* BST50 (space group P4mm), (001) biaxial strain, ε = -0.8%: r²SCAN mean atomic volume 12 Å^3/atom